DFT results

With RPBE//rev-vdW-DF2, we obtain for (CH3)2NNH2(ads) → CH3N(CH2)NH2(ads) + H(ads) on Mo(110) at a F precoverage of 10.7 nm⁻² (A = 1.12 nm²) (remark: the layer has a lower arrangement that the search missed; the barrier may be too high, as the path starts above the reactants' lowest state; the layer rearranges into a higher form than its reference, and a lower one may exist) a transition-state energy relative to that on the clean surface, both referenced to the gas phase of 0.10 eV.
With RPBE//rev-vdW-DF2, we obtain for the reaction Ru(MeCp)2* → Ru(MeCp)* + (MeCp)* on Ru(0001) precovered with 7.5 NH per nm² (A = 1.59 nm²) (remark: the layer has a lower arrangement that the search missed; the clean surface was searched harder than the layer; DFT didn't follow the whole path; it binds differently on the clean surface; the clean surface's value is doubtful) a transition-state energy relative to that on the clean surface, both referenced to the gas phase of 1.46 eV.